Calculated properties

r²SCAN+rVV10 predicts that AlN(0001) with three F for every four top Al atoms, after adsorption of 2.0 HF per nm² (lateral cell area of 1.00 nm²) (remark: a rebuilt layer, which a real surface needn't reach; the polar slab has an unscreened field) has a mean net atomic charge (Bader) of added F with 1 Al neighbors of -0.88 e and an average F–Al bond length of added F bonded to 1 Al of 1.655 Å.
r²SCAN+rVV10 predicts that the clean Rh(100) surface after uptake of 13.9 I atoms/nm² (lateral cell area of 1.15 nm²) (remark: a rebuilt layer, which a real surface needn't reach; its electronic state is in doubt; r2SCAN+rVV10's magnetism here may be an artefact) has a mean net atomic charge (Bader) of added I with 1 Rh neighbors of -0.22 e and an average I–Rh bond length of added I bonded to 1 Rh of 2.632 Å.
r²SCAN+rVV10 gives initially bare Ru(10-10), after adsorbing 13.1 N per nm² (0.92 nm² cell) (remark: a rebuilt layer, which a real surface needn't reach; r2SCAN+rVV10's magnetism here may be an artefact) a mean net atomic charge (Bader) of added N with 3 Ru neighbors of -0.91 e and an average N–Ru bond length of added N bonded to 3 Ru of 1.918 Å.
r²SCAN+rVV10 gives the clean C(100)-(2×1) surface of diamond, with symmetric dimers, after uptake of 4.0 Cl atoms/nm² (lateral cell area of 1.01 nm²) (remark: r2SCAN+rVV10's magnetism here may be an artefact) a mean net atomic charge (Bader) of added Cl with 1 C neighbors of -0.22 e and an average Cl–C bond length of added Cl bonded to 1 C of 1.766 Å.
r²SCAN+rVV10 predicts that Si(111), with one F on each top Si atom, after adsorbing 6.9 F per nm² (1.15 nm² cell) (remark: a rebuilt layer, which a real surface needn't reach) has a mean net atomic charge (Bader) of added F with 1 Si neighbors of -0.87 e and an average F–Si bond length of added F bonded to 1 Si of 1.597 Å.
r²SCAN+rVV10 predicts that initially clean monoclinic WO₃(001) with 5.5 HBr per nm² adsorbed (lateral cell area of 1.08 nm²) has a mean net atomic charge (Bader) of added H with 1 O neighbors of 0.64 e and an average H–O bond length of added H bonded to 1 O of 1.019 Å.
r²SCAN+rVV10 gives the (010) surface of α-MoO₃ with 10.8 HCl per nm² adsorbed on the clean surface (lateral cell area of 1.29 nm²) (remark: a rebuilt layer, which a real surface needn't reach; the slab may be too thin) a mean net atomic charge (Bader) of added H with 1 O neighbors of 0.64 e and an average H–O bond length of added H bonded to 1 O of 0.996 Å.
r²SCAN+rVV10 gives reconstructed clean C54-TiSi₂(001) after adsorption of 23.0 F per nm² (lateral cell area of 1.57 nm²) (remark: a rebuilt layer, which a real surface needn't reach; r2SCAN+rVV10's magnetism here may be an artefact) a mean net atomic charge (Bader) of added F with 1 Si neighbors of -0.85 e and an average F–Si bond length of added F bonded to 1 Si of 1.571 Å.
r²SCAN+rVV10 predicts that a fluorine-terminated rutile GeO₂(110) slab (5.6 on-top and 5.6 bridge-site F per nm²) that has adsorbed 0.9 HF per nm² (lateral cell area of 1.07 nm²) (remark: sensitive to the slab's thickness) has a mean net atomic charge (Bader) of added F with 1 H neighbors of -0.74 e and an average F–H bond length of added F bonded to 1 H of 0.930 Å.
r²SCAN+rVV10 predicts that Ge(111), with one Cl on each top Ge atom, after adsorbing 21.7 O per nm² (1.25 nm² cell) (remark: a rebuilt layer, which a real surface needn't reach) has an average Bader charge of added O bonded to 2 Ge, at least one of which lies more than 0.6 Å above it of -1.27 e and a mean bonded O–Ge interatomic distance for introduced oxygen (coordinated by 2 Ge, at least one exceeding its height by more than 0.6 Å) of 1.752 Å.
r²SCAN+rVV10 gives the fluorinated monoclinic HfO₂(001) surface bearing 7.6 bridging F/nm², after 1.9 O/nm² were each substituted by 2 F (lateral cell area of 1.05 nm²) (remark: a rebuilt layer, which a real surface needn't reach; the starting surface has a lower form) a mean net atomic charge (Bader) of added F with 1 Hf neighbors of -0.69 e and an average F–Hf bond length of added F bonded to 1 Hf of 1.896 Å.
r²SCAN+rVV10 gives the 4H-SiC(0001) slab whose top Si atoms each carry one H, after adsorbing 3.1 HCl per nm² (lateral cell area of 0.98 nm²) (remark: a rebuilt layer, which a real surface needn't reach; on the hexagonally stacked one of this polytype's two terraces) a mean net atomic charge (Bader) of added H with 1 C neighbors of 0.03 e and an average H–C bond length of added H bonded to 1 C of 1.092 Å.
r²SCAN+rVV10 gives initially clean ZrN(100) after adsorption of 1.2 Br atoms per nm² (lateral cell area of 0.84 nm²) a mean net atomic charge (Bader) of added Br with 1 Zr neighbors of -0.74 e and an average Br–Zr bond length of added Br bonded to 1 Zr of 2.659 Å.
r²SCAN+rVV10 predicts that initially clean GaAs(110) after adsorption of 13.3 F atoms per nm² (lateral cell area of 1.35 nm²) (remark: a rebuilt layer, which a real surface needn't reach) has an average Bader charge of added F bonded to 2 Ga, at least one of which lies more than 0.6 Å above it of -0.76 e and a mean bonded F–Ga interatomic distance for introduced fluorine (coordinated by 2 Ga, at least one exceeding its height by more than 0.6 Å) of 1.941 Å.
r²SCAN+rVV10 predicts that TiO₂-terminated tetragonal SrTiO₃(001), initially bare, with 2.5 O per nm² each replaced by 2 Cl (lateral cell area of 1.21 nm²) has a mean net atomic charge (Bader) of added Cl with 2 Ti neighbors of -0.69 e and an average Cl–Ti bond length of added Cl bonded to 2 Ti of 2.500 Å.
r²SCAN+rVV10 gives the (0001) surface of hexagonal La₂O₃, initially bare, after adsorbing 5.8 HCl per square nanometre (lateral cell area of 1.20 nm²) (remark: a rebuilt layer, which a real surface needn't reach) a mean net atomic charge (Bader) of added Cl with 3 La neighbors of -0.75 e and an average Cl–La bond length of added Cl bonded to 3 La of 2.975 Å.